First-principles data

PW6B95-D3(BJ)//ωB97X-D3(BJ) predicts that the pre-reaction complex of the gas-phase protolysis Rh(NH2)Cl2 + NH3 → Rh(NH2)2Cl + HCl (triplet state) (remark: not checked against measurements) has a H − H(separated reactants) at 298 K of -149.2 kJ mol⁻¹.
HSE06 hybrid DFT gives the F-C pair (F_C–C_Si) in 4H-SiC (space group P6_3mc, hexagonal) (4H polytype, charge 0, spin 1/2, on the hexagonal site of Si and the quasi-cubic site of C, about Cs symmetry, nucleus: Si with 4 C at 1.87 to 2.00 Å, 3.22 Å from the atom with the most spin) (remark: the isotropic part lacks core polarization) an isotropic part of the ²⁹Si hyperfine tensor of -73.4 MHz and a silicon-29 dipolar hyperfine coupling constant (A∥ − A_iso)/2 of -7.39 MHz.
DFT (PBEsol) predicts that the anatase polymorph of TiO2 with 1 Ga and 1 Sb incorporated substitutionally at Ti sites for every 16 formula units (lowest-energy arrangement found, relaxed stress-free, SG Pm, a ≤ b per the ideal anatase lattice, single domain at 0 K with strain fixed) (remark: the same calculation in r2SCAN+rVV10 missed its lab check) has an effective dielectric constant along the b axis over a ±1 MV/cm field range of 55.0, a field-induced polarization at 1 MV/cm along the b axis, for the stiffer field polarity of 4.76 μC cm⁻², an energy-storage density W at E = 1 MV/cm (E ∥ b, stiffer polarity) of 2.37 J/cm³, an induced polarization ΔP at E = 1 MV/cm in the more polarizable sense of b of 4.81 μC cm⁻² and a volumetric capacitive energy density at 1 MV cm⁻¹ along b, for the field sign giving the larger induced polarization of 2.40 J/cm³.
r2SCAN meta-GGA gives interstitial W in a-SiOₓ with stoichiometry parameter x = 1.5 (q = 0, average of the lowest-energy sites of the cells) (remark: the glass is a bond-switching model) a net spin magnetization of 0.0 μB.
HSE06-D3(BJ)//r2SCAN+rVV10 predicts that the ligand transfer O* + SOF2 → O-SOF* + F*, which hands F to a top Mo atom (originally bonded to 6 O) on clean (010)-oriented α-MoO3 slab (periodic surface cell, 1.29 nm² in area) (remark: not checked against measurements; the slab may be too thin) has an intrinsic barrier from the adsorbed state of 1.98 eV, a transition state energy with respect to the separated reactants of 1.79 eV, an activation barrier in the reverse direction of 1.19 eV and an overall energy barrier (largest energy rise from any state to any later state) of 1.98 eV.
DD-PBE0 on HSE06 geometries predicts that Si-site vanadium in β-Si3N4 (space group P6_3/m, hexagonal) (charge 0, spin 1/2, about Cs symmetry, nucleus: Si with 4 N at 1.72 to 1.74 Å, 3.05 Å from the atom with the most spin, mean of 2 alike) has a local spin population from Voronoi analysis of 0.005 electrons.
rev-vdW-DF2//r2SCAN+rVV10 predicts that the reaction Y* + B(CH3)3(g) → [1 B in Y's place]* + Y(CH3)3(g) at a top Y atom (originally bonded to 5 O) on clean bixbyite Y2O3(111) (periodic surface cell, 1.94 nm² in area) (remark: not checked against measurements) has a calculated reaction energy of the conversion reaction of 6.00 eV.
HSE06 on r2SCAN+rVV10 geometries gives Y,V co-doped antipolar orthorhombic Pbca HfO2 with 9.38% Y and 9.38% V on the cation sites (zero pressure, one Hf26Y3V3O64 SQS) (remark: not checked against measurements) a calculated energy gap (counting any defect levels) of 3.00 eV.
ωB97M-V/SMD//B3LYP-D4 predicts that the intermediate in the aqueous cleavage of the Si-Si bond of SiH(SiH3)(OH)-SiH3 (a cluster model of silicon) by HF2⁻ with NH4⁺ (3 further explicit waters, etchant at 1 mol/L, its parts already together, associative path; at this point: adduct) has a Wiberg bond order (WBO) of the silicon–silicon bond to the leaving group of 0.96, an IAO charge on the central Si atom of 0.72 e, a charge of the departing Si atom in the intrinsic atomic orbital basis of 0.34 e and a Si-F Wiberg bond order (new bond) of 0.36.
DFT (PBEsol) gives Hf0.5Zr0.5O2 in the polar orthorhombic Pca2_1 structure with Al replacing 6.25% and Ti replacing 3.12% of the cations, charge-balanced by vacancies on 1.56% of the O sites (zero pressure, one Zr15Hf14Al2TiO63 SQS) an average clamped static dielectric constant of 27.2, a clamped static relative permittivity along a (long axis) of 21.6, a clamped static relative permittivity along b of 28.7 and a static relative permittivity εr along the polar c-axis at constant strain of 31.2.
rev-vdW-DF2 gives NH3 adsorbed on Ru/Si-terminated CsCl-type RuSi(110) precovered with 10.3 Si per nm² (slab area 0.97 × 10⁻¹⁴ cm² per cell) (remark: this method missed its lab check on clean surfaces) a surface binding energy of the adsorbate, Eb (negative if bound) of -0.75 eV and an adsorption energy relative to that on the clean surface (positive = destabilized) of 0.25 eV.
RPBE gives Si at the coincidence interface of Ru(0001) with TiN(001) (one solute atom per 1.01 nm², matched at 16:11 surface cells, rotated by 4.3°, TiN strained by 3.1% and -0.2%) (remark: not checked against measurements; an idealized interface, with no sites tried inside the TiN) a segregation energy at the most stable site, relative to a substitutional site in bulk Ru (negative = favorable segregation) of -1.17 eV.
HSE06 on r2SCAN geometries gives a Ga atom (neighbours O at 1.82, 1.83, 1.87 and 1.90 Å; nearest metal Zn at 2.83 Å; 4.61 Å from the defect) at an O vacancy holding one H (charge 0; as H on metal; the missing O was bonded to 4 Zn; nearest metals Zn at 1.9 Å, Zn at 1.9 Å, Zn at 2.2 Å, Zn at 2.7 Å and Zn at 2.9 Å) in amorphous gallium zinc oxide with an atomic Ga:Zn ratio of 1:5 (remark: not checked against measurements; a learned potential made the glass; it may ionize in a larger cell; this method's Ga and In couplings were 30 to 70% too small in two measured radicals; the isotropic part lacks core polarization; this form is never the stable one in HSE06) a Fermi contact term of the ⁶⁹Ga nucleus of 45.2 MHz, a smallest-magnitude principal value of the ⁶⁹Ga hyperfine tensor of 43.8 MHz, a ⁶⁹Ga hyperfine principal value (intermediate in magnitude) of 43.9 MHz and a ⁶⁹Ga hyperfine coupling Azz (largest-magnitude principal value) of 48.0 MHz.
binary-encounter-Bethe (BEB) theory on Hartree-Fock orbitals with an ωB97M-V threshold gives gaseous La(NHMe)3 (name: tris(methylamido)lanthanum) (remark: not checked against measurements) a total cross section for ionization by electron impact at 50 eV of 20.5 Å², a total cross section for ionization by electron impact at 70 eV of 21.7 Å², a total cross section for ionization by electron impact at 100 eV of 21.1 Å², a total cross section for ionization by electron impact at 200 eV of 16.7 Å², a total cross section for ionization by electron impact at 500 eV of 9.78 Å² and a total cross section for ionization by electron impact at 1000 eV of 5.92 Å².
ωB97M-V/SMD//B3LYP-D4 predicts that HF2⁻-induced Si–Si cleavage of SiF3-Si(OH)3 in water (cluster model for Si) (with 3 extra explicit water molecules and 1 M etchant, via an associative route) (remark: this method missed its lab check) has an overall free-energy barrier ΔG‡ (25 °C, largest climb from the reactants or any earlier minimum) of 48.9 kJ mol⁻¹, a lg(k/s⁻¹) per bond from Eyring theory at 25 °C and c(etchant) = 1 mol/L of 4.2 and an Eyring log(k2/M⁻¹ s⁻¹) per bond at 25 °C and infinite dilution of 8.2.
RPBE gives adsorbed Zn cluster of size n = 2 on Cu(100) (not reacted with the substrate) (remark: the same calculation in r2SCAN+rVV10 missed its lab check) a ΔE(upright or heaped − flat-lying) of 0.69 eV.
HSE06 hybrid DFT predicts that C on Si's site next to C on Si's site in diamond cubic Si (space group Fd-3m) (net spin 0 μB at charge 0 and 1 μB at charge -1) (remark: the spin is unsure; may be a broken-symmetry spin state; the pair isn't bound at some charges; such values missed their lab check) has a reorganisation energy λ for q = 0, starting at the q = -1 equilibrium geometry of 0.09 eV, a Huang–Rhys factor in charge state 0, starting from the geometry of charge state -1 of 2.8, an effective vibrational quantum ħΩ at charge 0 along the generalized coordinate Q between charge states 0 and -1 of 34 meV, a reorganisation energy λ for q = -1, starting at the q = 0 equilibrium geometry of 0.08 eV, a Huang–Rhys factor in charge state -1, starting from the geometry of charge state 0 of 2.4 and an effective vibrational quantum ħΩ at charge -1 along the generalized coordinate Q between charge states 0 and -1 of 33 meV.
binary-encounter-Bethe (BEB) theory on G0W0 levels//ωB97X-D3(BJ) predicts that gaseous SiH2(SMe) (name: dihydrido(methanethiolato)silicon) (remark: this method missed its lab check) has a σ_max (total electron-impact ionization) of 11.7 Å².
r2SCAN meta-GGA predicts that titanium-doped HfO2, orthorhombic, space group Pbcn (No. 60), 12.5% cation-site doping (epitaxial constraint: polar phase (001), biaxial strain -2%, orientation of lowest energy for this phase, 1 SQS, Hf28Ti4O64) (remark: not checked against measurements) has a total energy relative to the ferroelectric orthorhombic (Pca2_1) film of -51.5 meV per formula unit.
optB88-vdW on rev-vdW-DF2 geometries predicts that an ordered monolayer of the alkyne C14H26 (R-C≡CH → RCC* + ½ H2, R = dodecyl) on bare Al(111) substrate (packing density 4.15 molecules/nm², 2 per supercell) (remark: not checked against measurements; a thicker slab binds a little more weakly) has a ΔE_rxn per molecule (vs uncoated surface + gas, negative if favourable) of -1.89 eV.
TASK on r2SCAN geometries gives Cd-site-doped CdTe (F-43m) with 2.3×10²⁰ Li atoms per cm³ (1.56% of that sublattice) (regular array of uncharged dopant atoms, r2SCAN+rVV10-optimized cell of the undoped host, spin-orbit effects omitted) (remark: the same calculation in HSE06 missed its lab check) a calculated doping-induced band gap change between the host-like band edges of 0.026 eV.
PBE0-D3(BJ)/SMD//B3LYP-D4 with no outer waters predicts that the aqueous equilibrium [Sn(NH3)(H2O)4]²⁺ + NH3 ⇌ [Sn(NH3)2(H2O)2]²⁺ + 2 H2O (remark: the same calculation in ωB97M-V/SMD missed its lab check; the method's mean absolute error on like measurements is 10.0 log units) has a log10 of the complex formation constant at 25 °C of 7.3.
LAK on r2SCAN geometries predicts that a Zn atom (bonded to 4 O; 2.61 Å from the defect) at an O vacancy holding one H (charge +1; as H on metal; the missing O was bonded to 2 In and 1 Zn; nearest metals In at 2.1 Å, Zn at 2.5 Å, Zn at 2.6 Å, In at 2.7 Å and Zn at 3.2 Å) in amorphous In-Ga-Zn oxide (In:Ga:Zn = 2:1:2) (remark: such values missed their lab check; a learned potential made the glass) has a ⁶⁷Zn quadrupolar coupling constant C_Q of -17.9 MHz.
r2SCAN meta-GGA gives an O atom (bonded to 2 In and 2 Ga at 1.88 to 2.58 Å) in In-Ga-Zn oxide (amorphous, 1:4:1 metal atomic ratio) (sample 7, generated by quenching, no defect introduced) (remark: such values missed their lab check; a learned potential made the glass) a NQCC C_Q for ¹⁷O of 4.57 MHz and an electric-field-gradient (EFG) asymmetry η of 0.73.